Formula  Case  Functional  Remark  Isotropic ⁸⁹Y hyperfine coupling a [MHz]  Axial ⁸⁹Y hyperfine coupling b (A∥ = a + 2b) [MHz]
cubic Y2O3  yttrium vacancy, charge +2, spin 3/2, on the Y site with 6 O at a mean 2.28 Å, about C2 symmetry, nucleus: Y with 6 O at 2.20 to 2.40 Å, 2.4 Å from the atom with the most spin, mean of 2 alike  hybrid DFT (HSE06)  the state is in doubt; the ground state is unsure; the isotropic part lacks core polarization  1.18  -0.21